Computed values

compound; functional; remark; interfacial work of separation [J/m2]
β-Ta2N(10-10) grown on Ruddlesden-Popper Ca3Ti2O7(110); r²SCAN+rVV10; this method failed a lab check: work of separation; 2.35